Computed values

Calculations on C on O's site next to a vacancy of O in β-Ga2O3 in C2/m (on the O site with 3 Ga neighbours at a mean 1.91 Å and the O site with 4 Ga neighbours at a mean 2.01 Å, net spin 1 μB at charge +1 and 0 μB at charge 0, in a metastable form at charge +1) with HISS (remark: one charge is never the lowest (negative U); the host also self-traps holes; such values missed their lab check) yield a vertical emission energy if radiative (hole capture at charge 0) of 1.67 eV and a vertical photoionization energy (hole release from charge +1) of 4.58 eV.
With hybrid DFT (HSE06), we obtain for Ir substituting for Ti (Ir_Ti) in rutile (TiO2) (net magnetization 0 μB (q = -1), 1 μB (q = -2)) (remark: depends on the cell's size; the host also self-traps holes; such energies were too low in their lab check) a vertical emission energy if radiative (hole capture at charge -2) of 2.19 eV.
With DFT (r2SCAN), we obtain for the complex formed by Si substituting for Hf and W substituting for Hf (Si_Hf–W_Hf) in monoclinic HfO2 in P21/c (spin state with total moment 1 μB for defect charge +1 and 2 μB for defect charge 0, metastable form of the defect at charge 0) (remark: the host also self-traps holes; such energies were too low in their lab check) a vertical emission energy if radiative (hole capture at charge 0) of 2.41 eV and a vertical photoionization energy (hole release from charge +1) of 4.18 eV.
With hybrid DFT (HSE06), we obtain for the complex formed by a substitutional Al impurity and a substitutional S impurity (Al_Ge–S_Ge) in alpha-Ge (net magnetization 0 μB (q = +1), 1 μB (q = 0)) (remark: depends on the cell's size; such energies were too low in their lab check) a vertical emission energy if radiative (electron capture at charge +1) of 0.21 eV, a vertical photoionization energy (electron release from charge 0) of 0.29 eV, a vertical emission energy if radiative (hole capture at charge 0) of 0.50 eV and a vertical photoionization energy (hole release from charge +1) of 0.58 eV.